First-principles data

With r2SCAN meta-GGA, we obtain for Mg$_2$Si(100) in P4/nmm, #129 (d$_{slab}$ = 8.3 Å) a mean distance to the nearest neighbour of 2.623 Å, a distance between the film's outermost nuclei of 6.502 Å and a shortest distance between two atoms of 2.560 Å.

Calculations on a nanosheet of Pt$_3$TeS$_4$Se in R3, #146 (thickness of 2 layers) with HSE06+D3 yield a mean distance to the nearest neighbour of 2.413 Å, a height between the outermost atoms of 8.032 Å and a mean spacing of the layers of 5.337 Å.

With DFT (PBEsol), we obtain for Pb$_6$S$_5$(110) in C2/m, #12 (d$_{slab}$ = 17.6 Å) a mean distance to the nearest neighbour of 2.788 Å, a distance between the film's outermost nuclei of 16.27 Å and a shortest distance between two atoms of 2.652 Å.

With DFT (PBEsol), we obtain for a (11-20) film of Y2C (about 7 Å thick, with Sc for the outermost Y) a mean distance to the nearest neighbour of 2.193 Å, a height between the outermost atoms of 4.906 Å and a distance from a replaced site to the nearest atom of the rest of the film of 2.145 Å.

Calculations on Ti$_2$VO$_4$(100) in Fdd2, #43 (d$_{slab}$ = 7.1 Å) with DFT (PBEsol) yield a mean distance to the nearest neighbour of 1.934 Å, a distance between the film's outermost nuclei of 6.180 Å and a shortest distance between two atoms of 1.850 Å.

Calculations on Ti$_4$Pt$_5$Zn(101) in P4/mmm, #123 (d$_{slab}$ = 11.1 Å) with r2SCAN meta-GGA yield a mean distance to the nearest neighbour of 2.636 Å, a distance between the film's outermost nuclei of 10.41 Å and a shortest distance between two atoms of 2.481 Å.

With r2SCAN meta-GGA, we obtain for W$_2$Pt$_4$Ni$_3$(100) in C2/m, #12 (d$_{slab}$ = 8.1 Å) a mean distance to the nearest neighbour of 2.514 Å, a distance between the film's outermost nuclei of 6.646 Å and a shortest distance between two atoms of 2.473 Å.

Calculations on rock salt GaN(110) in Fm$\bar{3}$m, #225 (d$_{slab}$ = 7.5 Å) with r2SCAN meta-GGA yield a mean distance to the nearest neighbour of 2.034 Å, a distance between the film's outermost nuclei of 5.821 Å and a shortest distance between two atoms of 1.997 Å.

With r2SCAN meta-GGA, we obtain for AuCuNi$_3$Sn$_2$(010) in Cm, #8 (d$_{slab}$ = 5.9 Å) a mean distance to the nearest neighbour of 2.454 Å, a distance between the film's outermost nuclei of 4.132 Å and a shortest distance between two atoms of 2.362 Å.

Calculations on Co$_3$Al(11$\bar{2}$0) in P$\bar{6}$m2, #187 (d$_{slab}$ = 7.7 Å) with DFT (PBEsol) yield a mean distance to the nearest neighbour of 2.364 Å, a distance between the film's outermost nuclei of 6.969 Å and a shortest distance between two atoms of 2.305 Å.

With DFT (PBEsol), we obtain for a (100) thin film of Mg$_3$Si$_2$ (~8 Å thick, outermost Mg replaced by Zn) a mean distance to the nearest neighbour of 2.564 Å, a height between the outermost atoms of 6.891 Å and a distance from a replaced site to the nearest atom of the rest of the film of 2.473 Å.

With DFT (PBEsol), we obtain for Sr$_3$MnN$_3$(0001) in P6$_3$/m, #176 (d$_{slab}$ = 13.0 Å) a mean distance to the nearest neighbour of 2.091 Å, a distance between the film's outermost nuclei of 10.35 Å and a shortest distance between two atoms of 1.679 Å.